Within DFT-PBE, elpasolite BiNaCs2F6 (space group Fm-3m) (cell parameters taken from Cs2NaYF6) is found to have an average nearest-neighbour interatomic distance of 2.476 Å and an average nearest-neighbor distance at the 6-coordinate Bi site of 2.278 Å.
Within DFT-PBEsol, ThNi2 (space group Fd-3m) (on the lattice of ThIr2) is found to have an average nearest-neighbour interatomic distance of 2.848 Å and an average nearest-neighbor distance at the 6-coordinate Ni site of 2.693 Å.
Within DFT-PBE, SnHfGe2O8 (space group Cm) (cell parameters taken from HfTiGe2O8) is found to have an average nearest-neighbour interatomic distance of 1.907 Å and an average nearest-neighbor distance at the 6-coordinate Sn site of 2.052 Å.
ordered Cd0.5Zn0.5Se (space group Pmc21) (cell parameters taken from CdZnS2) was studied in DFT-PBE, where its average nearest-neighbour interatomic distance equals 2.418 Å and its average nearest-neighbor distance at the 4-coordinate Se site equals 2.466 Å.
HfTiCN (space group P4/mmm) (ε_biax = +1.5% in the (001) plane, all other strains zero) was studied in DFT-PBE, where its average nearest-neighbour interatomic distance equals 2.252 Å, its shortest bond length from Ti to its first coordination sphere equals 2.252 Å and its largest Ti–ligand distance in the first coordination shell equals 2.252 Å.
Within DFT-PBEsol, tungstia (space group P4/nmm) (remark: doubtful) is found to have an average nearest-neighbour interatomic distance of 1.837 Å.
Within rev-vdW-DF2, ScBN2 (space group Amm2) (cell parameters taken from AlBN2) is found to have an average nearest-neighbour interatomic distance of 1.541 Å and an average nearest-neighbor distance at the 3-coordinate Sc site of 1.837 Å.
Within DFT-PBEsol, ordered ZnS0.6Se0.4 (space group R3m) (+4.5% shear deformation between [0001] and [1-100]) is found to have an average nearest-neighbour interatomic distance of 2.342 Å, a shortest bond length from Se to its first coordination sphere of 2.396 Å and a largest Se–ligand distance in the first coordination shell of 2.442 Å.
Within DFT-PBE, an atomically thin sheet of In3ScBi2Sb2Te12 (isotropic in-plane strain of +3%) is found to have an average nearest-neighbour interatomic distance of 2.971 Å, a vertical height h between the lowest and highest atoms of 7.069 Å, a shortest bond length from In to its first coordination sphere of 2.899 Å and a largest In–ligand distance in the first coordination shell of 3.515 Å.
Within DFT (r2SCAN), Sr2BaGe3O9 (space group P4/mmm) (cell parameters taken from BaSr2Sn3O9) is found to have an average nearest-neighbour interatomic distance of 2.194 Å and an average nearest-neighbor distance at the 6-coordinate Ge site of 2.045 Å.
A sheet of Ga2TeSe was studied in DFT (r2SCAN), where its average nearest-neighbour interatomic distance equals 2.504 Å, its vertical height h between the lowest and highest atoms equals 4.844 Å, its a equals 3.933 Å and its average nearest-neighbor distance at the 4-coordinate Ga site equals 2.538 Å.
Ru2LaNaO6 (space group I-42m) (ε_biax = +1.6% in the (001) plane, all other strains zero) was studied in DFT-PBE, where its average nearest-neighbour interatomic distance equals 2.106 Å, its shortest bond length from O to its first coordination sphere equals 1.995 Å and its largest O–ligand distance in the first coordination shell equals 2.016 Å.
GaN5O14 (space group I-4) (ε_biax = +4.5% in the (001) plane, all other strains zero) was studied in r2SCAN+D3(BJ), where its average nearest-neighbour interatomic distance equals 1.267 Å, its shortest bond length from Ga to its first coordination sphere equals 1.880 Å and its largest Ga–ligand distance in the first coordination shell equals 1.880 Å.
An atomically thin sheet of ReVS4 (isotropic in-plane strain of +2%) was studied in DFT (r2SCAN), where its average nearest-neighbour interatomic distance equals 2.363 Å, its vertical height h between the lowest and highest atoms equals 2.994 Å, its shortest bond length from V to its first coordination sphere equals 2.355 Å and its largest V–ligand distance in the first coordination shell equals 2.364 Å.
tetragonal BaO2 (space group I4/mmm) (+5.4% shear strain between [001] and [100]) was studied in DFT-PBE, where its average nearest-neighbour interatomic distance equals 1.904 Å, its shortest bond length from O to its first coordination sphere equals 1.499 Å and its largest O–ligand distance in the first coordination shell equals 1.499 Å.
Within DFT-PBE, VTiO4 (space group Cmmm) (under uniaxial strain of -3% in the [010] direction, other dimensions fixed) is found to have an average nearest-neighbour interatomic distance of 1.928 Å, a shortest bond length from Ti to its first coordination sphere of 1.950 Å and a largest Ti–ligand distance in the first coordination shell of 1.956 Å.
Within DFT-PBE, δ-molybdenum mononitride (space group P63mc) (ε_biax = +1.5% in the (0001) plane, all other strains zero) is found to have an average nearest-neighbour interatomic distance of 2.158 Å, a shortest bond length from N to its first coordination sphere of 2.144 Å and a largest N–ligand distance in the first coordination shell of 2.248 Å.
Within DFT-PBEsol, an atomically thin sheet of GeInSbTe4 (cell parameters taken from GeBiSbTe4) is found to have an average nearest-neighbour interatomic distance of 2.922 Å, a vertical height h between the lowest and highest atoms of 10.57 Å and an average nearest-neighbor distance at the 6-coordinate In site of 2.994 Å.
Within DFT-PBE, ordered Ge1.5Si1.5N4 (space group C2) (ε_biax = +2% in the (010) plane, all other strains zero) is found to have an average nearest-neighbour interatomic distance of 1.794 Å, a shortest bond length from Si to its first coordination sphere of 1.759 Å and a largest Si–ligand distance in the first coordination shell of 1.795 Å.
Within DFT-PBEsol, NiPtCo2 (space group Cmmm) (under uniaxial strain of -2.25% in the [001] direction, other dimensions fixed) is found to have an average nearest-neighbour interatomic distance of 2.523 Å, a shortest bond length from Ni to its first coordination sphere of 2.523 Å and a largest Ni–ligand distance in the first coordination shell of 2.540 Å.
Within DFT-PBE, an atomically thin sheet of ZrSnSe2Te2 is found to have an average nearest-neighbour interatomic distance of 2.786 Å, a vertical height h between the lowest and highest atoms of 3.744 Å, an a of 3.846 Å, a lattice parameter b of 6.990 Å and an average nearest-neighbor distance at the 6-coordinate Sn site of 2.848 Å.
Within DFT-PBE, Ti3SiO8 (space group C2/m) (ε_biax = +1.6% in the (001) plane, all other strains zero) is found to have an average nearest-neighbour interatomic distance of 1.886 Å, a shortest bond length from Ti to its first coordination sphere of 1.941 Å and a largest Ti–ligand distance in the first coordination shell of 2.030 Å.
Within DFT-PBEsol, CuGaS2 (space group P4/mmm) (+3% uniaxial strain along [001], other dimensions held) is found to have an average nearest-neighbour interatomic distance of 2.496 Å, a shortest bond length from Ga to its first coordination sphere of 2.496 Å and a largest Ga–ligand distance in the first coordination shell of 2.529 Å.
zirconium chloride (space group P2/c) (under uniaxial strain of -3% in the [100] direction, other dimensions fixed) was studied in PBE+D3(BJ), where its average nearest-neighbour interatomic distance equals 2.392 Å, its shortest bond length from Cl to its first coordination sphere equals 2.323 Å and its largest Cl–ligand distance in the first coordination shell equals 2.677 Å.